First-principles data

YB4 in P4/mbm, O substituting for B (site 1 of 3), 1 in 32; HSE12s; electronic DOS in a window of about ±0.4 eV centered on the Fermi energy: 0.122 states/eV per atom
SrAl<sub>3</sub>Si in #107, Si-site Sb (Sb<sub>Si</sub>), 1 in 5; r²SCAN+SOC; electronic DOS in a window of about ±0.4 eV centered on the Fermi energy: 0.389 states/eV per atom
D022 tantalum trialuminide, Ta-site Sc (Sc<sub>Ta</sub>), 1 in 9; LDA+SOC; electronic DOS in a window of about ±0.4 eV centered on the Fermi energy: 0.222 states/eV per atom
MgY<sub>2</sub>Pd<sub>3</sub>Al<sub>4</sub> in #115; vdW-DF-cx; electronic DOS in a window of about ±0.4 eV centered on the Fermi energy: 0.592 states/eV per atom
Ti<sub>3</sub>Ni<sub>13</sub> in #187, Ti-site vanadium (site 1 of 2), 11.1% V; DFT-r2SCAN; electronic DOS in a window of about ±0.4 eV centered on the Fermi energy: 0.787 states/eV per atom; spin polarisation in the vicinity of the Fermi level: -48.24 %; total spin magnetic moment of the cell: 9.002 μB; maximum local spin moment: 0.941 μB
TiAg<sub>2</sub> in #191; DFT-PBEsol; electronic DOS in a window of about ±0.4 eV centered on the Fermi energy: 0.798 states/eV per atom
Ca<sub>2</sub>Co<sub>2</sub>GeN in #71; mBEEF; electronic DOS in a window of about ±0.4 eV centered on the Fermi energy: 0.502 states/eV per atom
SnSi3 in Pm, neutral Sn vacancy (site 1 of 3), 24-atom cell; GAM; electronic DOS in a window of about ±0.4 eV centered on the Fermi energy: 0.163 states/eV per atom
Ti<sub>2</sub>AlN in #194, Al-site Mo (Mo<sub>Al</sub>), 1 in 8; r²SCAN+SOC; electronic DOS in a window of about ±0.4 eV centered on the Fermi energy: 0.450 states/eV per atom
Sr<sub>3</sub>YZn<sub>4</sub> in #123; DFT-HSE06; electronic DOS in a window of about ±0.4 eV centered on the Fermi energy: 0.567 states/eV per atom
Hf2Si in I4/mcm, Na substituting for Hf, 1 in 16; mBEEF; electronic DOS in a window of about ±0.4 eV centered on the Fermi energy: 0.601 states/eV per atom
Ti<sub>3</sub>Nb<sub>3</sub>Al<sub>10</sub> in #65, neutral antisite Ti on the Al sublattice (Ti<sub>Al</sub>) (next to 8 Al and 4 Nb), 32-atom cell; DFT-PBEsol; electronic DOS in a window of about ±0.4 eV centered on the Fermi energy: 0.594 states/eV per atom
Hf<sub>5</sub>AgSn<sub>3</sub> in #193, neutral antisite Hf on the Sn sublattice (Hf<sub>Sn</sub>), 36-atom cell; r²SCAN-L; electronic DOS in a window of about ±0.4 eV centered on the Fermi energy: 0.707 states/eV per atom
PdTeI in P42/mmc; r²SCAN+rVV10; electronic DOS in a window of about ±0.4 eV centered on the Fermi energy: 0.455 states/eV per atom
Ti<sub>4</sub>GeC<sub>2</sub>Bi in #187, neutral antisite Ti on the Bi sublattice (Ti<sub>Bi</sub>), 32-atom cell; vdW-DF3-opt2; electronic DOS in a window of about ±0.4 eV centered on the Fermi energy: 0.628 states/eV per atom
BaAg2Bi2 in P-1; DFT (LDA); electronic DOS in a window of about ±0.4 eV centered on the Fermi energy: 0.336 states/eV per atom
In<sub>3</sub>BiTe<sub>2</sub> in #139, In-site Sn (Sn<sub>In</sub>) (next to 4 Bi and 2 Te), 1 in 15; DFT-PBEsol; electronic DOS in a window of about ±0.4 eV centered on the Fermi energy: 0.369 states/eV per atom
Mg<sub>3</sub>Ir<sub>2</sub>ZnSi<sub>2</sub> in #156, Mg-site Cu (Cu<sub>Mg</sub>) (next to 4 Ir, 4 Mg and 3 Si), 1 in 12; rVV10; electronic DOS in a window of about ±0.4 eV centered on the Fermi energy: 0.305 states/eV per atom
Mn2Pd3 in I4/mmm, Pt substituting for Pd (next to 5 Mn and 9 Pd), 16.7% Pt; DFT-r2SCAN (remark: not the ground state; doubtful: the cells may differ in a second way, such as a distortion that only some of them made, so their differences needn't come from the stated change); electronic DOS in a window of about ±0.4 eV centered on the Fermi energy: 0.361 states/eV per atom; spin polarisation in the vicinity of the Fermi level: -24.52 %
Y<sub>5</sub>C in #166, neutral interstitial C (C<sub>i</sub>), 24-atom cell; DFT-HSE06; electronic DOS in a window of about ±0.4 eV centered on the Fermi energy: 0.889 states/eV per atom
TaTe<sub>5</sub> in #63, neutral vacant Te site (Va<sub>Te</sub>) (6-fold site), 36-atom cell; r²SCAN+SOC; electronic DOS in a window of about ±0.4 eV centered on the Fermi energy: 0.405 states/eV per atom
Sr<sub>3</sub>TiFe<sub>2</sub>O<sub>9</sub> in #164, Fe-site Ru (Ru<sub>Fe</sub>), 1 in 6; PBEsol+U; electronic DOS in a window of about ±0.4 eV centered on the Fermi energy: 0.299 states/eV per atom; spin polarisation in the vicinity of the Fermi level: 21.00 %; total spin magnetic moment of the cell: 21.81 μB; maximum local spin moment: 4.217 μB
CaAuBi in F-43m; DFT-r2SCAN; electronic DOS in a window of about ±0.4 eV centered on the Fermi energy: 0.116 states/eV per atom
Hf<sub>4</sub>PtSe<sub>6</sub>Te<sub>4</sub> in #156, Te-site P (P<sub>Te</sub>) (site 4 of 4), 25% P; r²SCAN+D3(BJ); electronic DOS in a window of about ±0.4 eV centered on the Fermi energy: 0.251 states/eV per atom
NbHfPb2O6 in #107; DFT (LDA); electronic DOS in a window of about ±0.4 eV centered on the Fermi energy: 0.389 states/eV per atom
BaZnGe<sub>3</sub> in #107; DFT-r2SCAN; electronic DOS in a window of about ±0.4 eV centered on the Fermi energy: 0.294 states/eV per atom
SrPd<sub>3</sub>Au<sub>2</sub> in #191; DFT-HSE06; electronic DOS in a window of about ±0.4 eV centered on the Fermi energy: 0.334 states/eV per atom
SnPtSSe<sub>3</sub> in #156; r²SCAN+D3(BJ); electronic DOS in a window of about ±0.4 eV centered on the Fermi energy: 0.060 states/eV per atom
YbZn<sub>11</sub> in #141, Zn-site Cd (Cd<sub>Zn</sub>) (site 1 of 3), 1 in 22; DFT-r2SCAN (remark: doubtful: the average over energy may be far from the value at the Fermi level itself, and can even change the other way); electronic DOS in a window of about ±0.4 eV centered on the Fermi energy: 0.973 states/eV per atom
Sn<sub>4</sub>S<sub>3</sub>SeTe<sub>4</sub> in #156; HSE12s; electronic DOS in a window of about ±0.4 eV centered on the Fermi energy: 0.171 states/eV per atom
TiCuAl<sub>6</sub> in #123, neutral antisite Ti on the Cu sublattice (Ti<sub>Cu</sub>), 32-atom cell; DFT-r2SCAN; electronic DOS in a window of about ±0.4 eV centered on the Fermi energy: 0.467 states/eV per atom
Ba<sub>4</sub>ScBi<sub>3</sub>O<sub>12</sub> in #229, Bi-site In (In<sub>Bi</sub>), 1 in 6; DFT-r2SCAN (remark: doubtful: the cells may differ in a second way, such as a distortion that only some of them made, so their differences needn't come from the stated change); electronic DOS in a window of about ±0.4 eV centered on the Fermi energy: 0.064 states/eV per atom